{"compound": "N vacancy with added F near the interface of Si3N4 on the polar faces of GaN", "system": "a-Si3N4/GaN(0001) Ga-face, interface 1, 1.5 Å into the a-Si3N4", "method": "TASK", "remark": "one site in one model; shallow levels aren't counted; the defect moves or rebonds away from this site", "stable charge state q at EF = EV (GaN) [e]": 2, "stable charge state at the CBM of GaN [e]": 0.00}
{"compound": "OsAl", "space_group": "Pm-3m", "system": "P trapped at a vacancy of Al, P next to 8 Os and 6 Al, including the vacancy's formation, P taken from P2 gas, removed Al referred to the pure element", "method": "r2SCAN+rVV10 on rescaled r2SCAN geometries", "remark": "not checked against measurements", "solution energy without ZPE correction [eV]": -0.82, "ZPE-corrected solution energy (ZPE from r2SCAN) [eV]": -0.80}
{"compound": "Ga replacing As near the interface between a HfO2 overlayer and GaAs(110)", "system": "5.2 Å from interface 1 toward the GaAs bulk, top (110) GaAs/HfO2 boundary, bonds to 4 Ga", "method": "DFT (r2SCAN)", "remark": "one site in one model; the same calculation in HSE06 missed its lab check", "defect transition level (0/-1) above EV of GaAs [eV]": 0.16, "defect transition level (-1/-2) above EV of GaAs [eV]": 0.43}
{"compound": "gaseous ZnBr2 in the saturated vapor over solid ZnBr2", "system": "framework-type crystal in I41/acd with 16 f.u./primitive cell", "method": "PBE0-D4//rev-vdW-DF2", "remark": "the same calculation in rev-vdW-DF2 missed its lab check on differences between like compounds; melting and decomposition are ignored", "vapor mole fraction yi at P_sat = 1 Torr": 0.99}
{"compound": "HF2⁻ attack on an YCl2(H2O)-OY(OH)2(H2O) cluster representing Y2O3 with Y–O bond rupture in aqueous medium", "system": "3 additional explicit water molecules, 1 M etchant, pathway in which the metal first binds the incoming group", "method": "ωB97M-V/SMD//B3LYP-D4", "remark": "this method missed its lab check; includes the metal's uptake of water; the metal may hold too few waters; forms with a further bridge, which can be much lower, were left out", "ΔGPC relative to isolated reactants (T = 25 °C) [kJ/mol]": -144.3}
{"compound": "hydroxylated α-cristobalite SiO2(101) (single silanols, 4.9 OH/nm²)", "system": "band of the umbrella of CH3 bonded to N (6 modes per cell) at the reacting site after the step O-H* + HfCp(NMe2)3 → O-Hf(NMe2)3* + CpH, 1.6 nm² supercell", "method": "rev-vdW-DF2", "remark": "not checked against measurements; the product may have lower forms", "IR intensity per cell with the field normal to the surface [km/mol]": 0.8}
{"compound": "clean NiAl(110) surface with an adsorbed Fe_4 cluster", "system": "most stable isomer lying flat on the surface", "method": "r2SCAN+rVV10", "d_min(Fe-Fe) in the cluster [angstrom]": 2.33, "nearest-neighbor distance to a surface Ni atom [angstrom]": 2.31, "overall charge state of the cluster from Bader charge analysis [e]": -0.24, "μ_spin(cluster), Hirshfeld [Bohr magnetons]": 12.7, "cluster–substrate binding energy excluding the relaxation of the detached cluster (positive = bound) [eV]": 8.54}
{"compound": "C2H5 adsorbed on Rh(111) precovered with 3.0 CH2CHCH2 per nm²", "system": "1.01 nm² cell", "method": "optB88-vdW//rev-vdW-DF2", "remark": "the same calculation in rev-vdW-DF2 missed its lab check on clean surfaces", "ΔE_form (ref. CH4(g) and H2(g)) [eV]": 0.99, "ΔΔE_ads vs. clean surface (positive = weaker binding) [eV]": 0.09}
{"compound": "reaction Ir(CH2CHCHCH2)(Cp)* → Ir(cyclo[CCHCHCHCH])(CH2CHCHCH2)* + H* on Ir(111) precovered with 1.9 (Cp) per nm²", "system": "1.61 nm² surface supercell", "method": "optB88-vdW//rev-vdW-DF2", "remark": "the same calculation in rev-vdW-DF2 missed its lab check on clean surfaces' barriers; the layer has a lower arrangement that the search missed; any barrier to entering the layer is left out", "energy of the activated complex relative to the reactant in the gas phase [eV]": -0.64}
{"compound": "bare W(100) surface", "system": "one impact of a neutral 15 eV He atom, normal incidence, impact parameters 1.18 Å to top-layer W and 1.37 Å to W at depth 1.5 Å, slab at 0 K, depth measured from the topmost host atom, positive inward", "method": "r2SCAN molecular dynamics", "remark": "one trajectory, not a mean", "increase in potential energy at t = 614.8 fs [eV]": 8.72}
{"compound": "Al2Cu", "space_group": "I4/mcm", "system": "W_Al + O_i defect complex, θ-type cell of 96 sites, r = 3.90 Å, zero common host neighbours, 4 Al around O", "method": "DFT (r2SCAN)", "remark": "leaves out electrons at density maxima between the atoms", "Bader charge on W [e]": -1.03, "Bader charge on O [e]": -1.84}
{"compound": "pristine α-Al2O3(1-102)", "system": "ordered monolayer of the thiol C8H18S (R-SH → RS* + H*, R = octyl, H* on a surface anion), surface density 4.11 molecules per nm², 1 in each cell", "method": "rev-vdW-DF2", "number of gauche torsions along the tails, Ng [per cell]": 0, "mean number of adsorbate–substrate bonds [per molecule]": 1, "distance from the adsorbed molecule's S to the surface Al it is bonded to [angstrom]": 2.31}
{"compound": "AlRu", "space_group": "Pm-3m", "system": "bromine at an interstitial site (Br_i), lowest-energy site, Br coordinated by 2 Al and 4 Ru, host Al atoms pushed off their lattice sites, referenced to Br2 gas", "method": "r2SCAN+rVV10 on rescaled r2SCAN geometries", "remark": "not checked against measurements; the small cell strains the interstitial, raising its energy", "solution energy without ZPE correction [eV]": 6.83, "ZPE-corrected solution energy (ZPE from r2SCAN) [eV]": 6.87}
{"compound": "Al2Au", "space_group": "Fm-3m", "system": "Zr dissolved, element-rich limits at μi = μi(pure element) or where a vacancy formation energy reaches zero, other compounds neglected", "method": "optB86b-vdW on r2SCAN geometries", "remark": "the same calculation in r2SCAN missed its lab check", "activation energy for Al-vacancy-mediated diffusion at equilibrium under Au-rich conditions, referenced to the most stable site [eV]": 1.76, "equilibrium activation energy Q for diffusion via Al vacancies in the Al-rich limit, measured from its lowest-energy site [eV]": 2.42}
{"compound": "non-crystalline In–Ga–Zn oxide with [In]:[Ga]:[Zn] = 1:4:1", "system": "O atom (bonded to 3 Ga; 1.97 Å from the defect) at interstitial H (charge +1; as a hydroxyl; nearest metals Ga at 2.5 Å, Ga at 2.6 Å, Ga at 2.6 Å, Ga at 3.1 Å and Ga at 3.2 Å)", "method": "HSE06 on r2SCAN geometries", "remark": "such values missed their lab check; a learned potential made the glass", "¹⁷O NMR quadrupolar coupling parameter C_Q [MHz]": 4.95}
{"compound": "otherwise clean Si(001)-2×1", "system": "reaction SnH3* → SnH2* + H* (decomposition of an adsorbed fragment; the group's H moves to a surface Si atom that is three or more bonds from its site, and its Sn atom bonds to a surface Si atom that is two bonds from its site) at the two atoms of one dimer (Si-SnH3 and Si-H), 2.36 nm² cell", "method": "r2SCAN+rVV10", "remark": "this method missed its lab check on barriers; a state with two lone dangling bonds may have a lower, spin-polarized form", "Ea [eV]": 0.18, "activation energy for the back reaction [eV]": 1.39}